Computed values

Cd5Zn5S8Se2 (Cm), neutral Se vacancy defect (site 2 of 2), 40-site supercell, all Δμ = 0 relative to the elemental phases
functional: TM
remark: doubtful: it includes the strain energy of another functional's geometry
formation energy E_f: 2.84 eV

Ti2Pd2Ni2InAl (P-4m2), neutral Ti vacancy defect (8-fold site), 32-site supercell, all Δμ = 0 relative to the elemental phases
functional: r2SCAN+rVV10
formation energy E_f: 2.31 eV

MgCd2Zn4Te7 (R3m), neutral Mg-on-Zn antisite (site 1 of 4), 42-atom cell, from the pure elements
functional: r²SCAN
formation energy E_f: -0.99 eV

Cu6InSi (Pmm2), neutral Cu vacancy defect (site 1 of 4), 32-site supercell, all Δμ = 0 relative to the elemental phases
functional: r²SCAN
formation energy E_f: 0.71 eV

PdIn2 (I4/mcm), neutral In vacancy defect, 24-atom simulation cell, In-rich chemical potentials
functional: HSE
remark: doubtful: it includes the strain energy of another functional's geometry
formation energy E_f: 1.19 eV

YPt3Ni2 (P6/mmm), neutral Ni vacancy, 36-atom cell, from the pure elements
functional: vdW-DF-C09
remark: doubtful: it includes the strain energy of another functional's geometry
formation energy E_f: 1.16 eV

VWN2 (P3m1), neutral W vacancy (site 1 of 3), 48-atom cell, from the pure elements
functional: r²SCAN
formation energy E_f: 0.78 eV

MgZn6Te7 (R3m), neutral Zn vacancy defect (site 5 of 6), 42-site supercell, all Δμ = 0 relative to the elemental phases
functional: PET-MAD-S 1.6+D3(BJ) (machine-learned potential)
formation energy E_f: 2.53 eV

beryllia (P63/m), neutral H interstitial defect, 36-atom simulation cell, Be-rich chemical potentials
functional: PET-OMat-S (machine-learned potential)
formation energy E_f: 2.46 eV

ordered Cd0.5Zn0.5S (P-4m2), neutral O interstitial defect, 32-site supercell, all Δμ = 0 relative to the elemental phases
functional: r²SCAN
formation energy E_f: 0.24 eV

ordered MoS1.75Se0.25 (P3m1), neutral S vacancy defect (site 5 of 7), 36-site supercell, all Δμ = 0 relative to the elemental phases
functional: rev-vdW-DF2
formation energy E_f: 3.22 eV

Ba2Mg4Sn3Sb (P-4m2), neutral Sb-on-Mg antisite (site 1 of 3), 40-atom cell, from the pure elements
functional: r²SCAN
remark: doubtful
formation energy E_f: 1.07 eV

WRh7 (Fm-3m), neutral B interstitial defect, 32-atom simulation cell, Rh-rich chemical potentials
functional: r²SCAN
remark: doubtful
formation energy E_f: 0.12 eV

Ba3Hf2MnO9 (P-3m1), neutral Li interstitial defect, 30-site supercell, all Δμ = 0 relative to the elemental phases
functional: BLYP
remark: doubtful: it includes the strain energy of another functional's geometry
formation energy E_f: 1.17 eV

Cu2InAlSSe3 (P1), neutral S vacancy, 40-atom cell, from the pure elements
functional: HSE
remark: doubtful: it includes the strain energy of another functional's geometry
formation energy E_f: 3.09 eV

Fe6Ga2B (P31m), neutral Ga vacancy, 27-atom cell, from the pure elements
functional: r²SCAN
formation energy E_f: 1.93 eV

Ru3CuAl4 (P4/mmm), neutral Ru vacancy defect (site 3 of 3), 32-site supercell, all Δμ = 0 relative to the elemental phases
functional: r2SCAN+D3(BJ)-ATM
formation energy E_f: 1.56 eV

Ba2PtCuSb2 (P-6m2), neutral Sb vacancy defect (next to 3 Cu), 24-site supercell, all Δμ = 0 relative to the elemental phases
functional: PET-MAD-S 1.6 (machine-learned potential)
formation energy E_f: 3.31 eV

GeSeTe (C2), neutral Ge vacancy defect, 36-site supercell, all Δμ = 0 relative to the elemental phases
functional: GGA-PBEsol
formation energy E_f: 1.23 eV

ZrIn2Ga (I4/mmm), neutral Ga vacancy defect, 36-site supercell, all Δμ = 0 relative to the elemental phases
functional: GGA-PBEsol
formation energy E_f: 2.14 eV

HfTaNbN3 (P3m1), neutral Ta vacancy defect (site 2 of 2), 48-site supercell, all Δμ = 0 relative to the elemental phases
functional: BEEF-vdW
remark: doubtful: it includes the strain energy of another functional's geometry
formation energy E_f: 1.64 eV

PdCuAl2 (P4/mmm), neutral Al vacancy defect, 32-site supercell, all Δμ = 0 relative to the elemental phases
functional: r²SCAN
remark: doubtful
formation energy E_f: 1.33 eV

SrSnS3 (Cmcm), neutral S interstitial, 30-site supercell, all Δμ = 0 relative to the elemental phases
functional: rev-vdW-DF2
remark: doubtful: it includes the strain energy of another functional's geometry
formation energy E_f: 1.21 eV

Ge6SnSe8, neutral Sn-on-Se antisite (next to 2 Ge and 1 Sn) in a sheet, 30-atom cell, from the pure elements
functional: HSE
remark: doubtful: it includes the strain energy of another functional's geometry
formation energy E_f: 1.56 eV